Task: estimate the PBEsol+D4 result for K2Li4PSb (Pmm2).
Answer: conduction-band effective mass 0.29 mₑ

Q: What does WC give for AuYO<sub>2</sub> (R-3m, No. 166)?
A: The conduction-band effective mass is 0.39 mₑ.

Task: estimate the DFT-PBEsol result for KCs<sub>2</sub>At<sub>3</sub> (P-3m1, No. 164).
Answer: conduction-band effective mass 0.27 mₑ

Q: What does DFT (LDA) give for TlRb<sub>2</sub>AsO<sub>4</sub> (Imm2, No. 44) (remark: doubtful)?
A: The conduction-band effective mass is 0.72 mₑ.

Task: estimate the MS0 result for KAuCl₂ (P6₃/mmc, hexagonal).
Answer: conduction-band effective mass 0.75 mₑ

Task: estimate the DFT-PBEsol result for Sn<sub>2</sub>GeSiO<sub>8</sub> (Cmmm, No. 65).
Answer: conduction-band effective mass 0.23 mₑ

Task: estimate the DFT (LDA) result for ScSb3Se6 (R3m).
Answer: conduction-band effective mass 0.21 mₑ

Q: What does DFT-PBEsol give for AlIn<sub>4</sub>P<sub>4</sub>Sb (Imm2, No. 44) (remark: doubtful: the gap is so narrow that the bands may be inverted)?
A: The conduction-band effective mass is 0.05 mₑ.